Simulation summary

r²SCAN+rVV10 gives DyAsO4 [I41/amd] a formation enthalpy of -2.7 eV/atom.
r²SCAN gives Zr2S3 [Fddd] a formation enthalpy of -1.9 eV/atom.
r²SCAN gives Cu7 Si2 [No. 164] a formation enthalpy of 0.0 eV/atom.
HSE06 predicts that Cd1 Cu2 S3 Si1 Te1 [No. 8] has a formation enthalpy of -0.5 eV/atom.